Simulation summary

Formula; Case; Method; Remark; log10 relative uptake rate (bare Ge vs. SiO2, 500 °C, lower limit); log10 relative uptake rate (bare Ge vs. SiO2, 600 °C, lower limit); Upper limit on the base-10 logarithm of the ratio of precursor uptake rates on bare germanium versus SiO2 at 500 °C; Upper limit on the base-10 logarithm of the ratio of precursor uptake rates on bare germanium versus SiO2 at 600 °C
Ge(100) (bare, buckled dimers, p(2×2)) vs. SiO2 (amorphous, 4.1 OH nm⁻²); initial uptake of SiHCl3 with no inhibitor, precursor pressure at the surface 10 Pa; transition-state theory on r²SCAN+rVV10 (no better than guessing on published processes); "this method missed its lab check on sticking probabilities; first steps on ideal surfaces, not a film's selectivity; one patch of a glass that a learned potential made; the limits are for a further step that takes 1 s or no time; the slab has a lower form; this approach missed its lab check on selectivity"; 1.0; -0.3; 2.7; 2.6